Calculated properties

NaZnSb (space group P4/nmm, #129), geometry optimized at the r²SCAN level by GGA-PBEsol (remark: it has a gap, or nearly one, in some functional, so may be no metal) → Sharvin conductance per unit area through the (001) plane 0.0288 ×10¹⁵ S/m², Sharvin conductance per unit area through the (100) plane 0.100 ×10¹⁵ S/m², Sharvin conductance per unit area through the (110) plane 0.109 ×10¹⁵ S/m², Sharvin conductance per unit area through the (101) plane 0.0908 ×10¹⁵ S/m², Sharvin conductance per unit area through the (111) plane 0.101 ×10¹⁵ S/m²
ScCuSi (space group Pnma, #62), r²SCAN geometry, b < a < c setting by LAK → Sharvin conductance per unit area through the (001) plane 0.232 ×10¹⁵ S/m², Sharvin conductance per unit area through the (100) plane 0.147 ×10¹⁵ S/m², Sharvin conductance per unit area through the (010) plane 0.234 ×10¹⁵ S/m², Sharvin conductance per unit area through the (110) plane 0.217 ×10¹⁵ S/m², Sharvin conductance per unit area through the (101) plane 0.198 ×10¹⁵ S/m², Sharvin conductance per unit area through the (011) plane 0.229 ×10¹⁵ S/m²
ScRuGe (space group P-62m, #189), geometry optimized at the r²SCAN level by GGA-PBEsol → Sharvin conductance per unit area through the (0001) plane 0.554 ×10¹⁵ S/m², Sharvin conductance per unit area through the (10-10) plane 0.0576 ×10¹⁵ S/m², Sharvin conductance per unit area through the (11-20) plane 0.0585 ×10¹⁵ S/m², Sharvin conductance per unit area through the (10-11) plane 0.481 ×10¹⁵ S/m²
Sr2Au6Ga3 (space group R-3c, #167), geometry optimized at the r²SCAN level by LAK → Sharvin conductance per unit area through the (0001) plane 0.236 ×10¹⁵ S/m², Sharvin conductance per unit area through the (10-10) plane 0.273 ×10¹⁵ S/m², Sharvin conductance per unit area through the (11-20) plane 0.275 ×10¹⁵ S/m², Sharvin conductance per unit area through the (10-11) plane 0.274 ×10¹⁵ S/m²
B2 PdAl, geometry optimized at the r²SCAN level by LAK → Sharvin conductance per unit area through the (001) plane 0.905 ×10¹⁵ S/m², Sharvin conductance per unit area through the (110) plane 0.920 ×10¹⁵ S/m², Sharvin conductance per unit area through the (111) plane 0.951 ×10¹⁵ S/m²
Mo by HSE06 hybrid DFT (remark: not checked against measurements) → Sharvin conductance per unit area through the (001) plane 1.15 ×10¹⁵ S/m², Sharvin conductance per unit area through the (110) plane 1.06 ×10¹⁵ S/m², Sharvin conductance per unit area through the (111) plane 1.11 ×10¹⁵ S/m², ⟨G/A⟩ in the ballistic limit, averaged over all plane normals 1.11 ×10¹⁵ S/m²
La3Ga (space group Pm-3m, #221), geometry optimized at the r²SCAN level by GGA-PBEsol (remark: the lattice has imaginary phonons at 295 K in one or more functionals) → Sharvin conductance per unit area through the (001) plane 0.650 ×10¹⁵ S/m², Sharvin conductance per unit area through the (110) plane 0.670 ×10¹⁵ S/m², Sharvin conductance per unit area through the (111) plane 0.682 ×10¹⁵ S/m²
CaCu2Ge2 (space group I4/mmm, #139) by r2SCAN with spin–orbit coupling (remark: not checked against measurements) → Sharvin conductance per unit area through the (001) plane 0.689 ×10¹⁵ S/m², Sharvin conductance per unit area through the (100) plane 0.540 ×10¹⁵ S/m², Sharvin conductance per unit area through the (110) plane 0.540 ×10¹⁵ S/m², Sharvin conductance per unit area through the (101) plane 0.572 ×10¹⁵ S/m², Sharvin conductance per unit area through the (111) plane 0.554 ×10¹⁵ S/m², ⟨G/A⟩ in the ballistic limit, averaged over all plane normals 0.598 ×10¹⁵ S/m²
SrPdIn2 (space group Cmcm, #63), r2SCAN cell and atomic positions, with b > c > a by LAK → Sharvin conductance per unit area through the (001) plane 0.464 ×10¹⁵ S/m², Sharvin conductance per unit area through the (100) plane 0.383 ×10¹⁵ S/m², Sharvin conductance per unit area through the (010) plane 0.331 ×10¹⁵ S/m², Sharvin conductance per unit area through the (110) plane 0.378 ×10¹⁵ S/m², Sharvin conductance per unit area through the (101) plane 0.409 ×10¹⁵ S/m², Sharvin conductance per unit area through the (011) plane 0.442 ×10¹⁵ S/m²
BaOs4Sb12 (space group Im-3), r2SCAN structure by LAK → Sharvin conductance per unit area through the (001) plane 0.217 ×10¹⁵ S/m², Sharvin conductance per unit area through the (110) plane 0.226 ×10¹⁵ S/m², Sharvin conductance per unit area through the (111) plane 0.230 ×10¹⁵ S/m²
Sc2MgGa2 (space group P4/mbm), r2SCAN structure by r2SCAN meta-GGA → Sharvin conductance per unit area through the (001) plane 0.553 ×10¹⁵ S/m², Sharvin conductance per unit area through the (100) plane 0.360 ×10¹⁵ S/m², Sharvin conductance per unit area through the (110) plane 0.357 ×10¹⁵ S/m², Sharvin conductance per unit area through the (101) plane 0.538 ×10¹⁵ S/m², Sharvin conductance per unit area through the (111) plane 0.517 ×10¹⁵ S/m²
Rh3Te8 (space group R-3), r2SCAN structure by r2SCAN with spin–orbit coupling (remark: without dispersion, so weakly bound layers or chains may lie too far apart) → Sharvin conductance per unit area through the (0001) plane 0.101 ×10¹⁵ S/m², Sharvin conductance per unit area through the (10-10) plane 0.227 ×10¹⁵ S/m², Sharvin conductance per unit area through the (11-20) plane 0.226 ×10¹⁵ S/m², Sharvin conductance per unit area through the (10-11) plane 0.196 ×10¹⁵ S/m²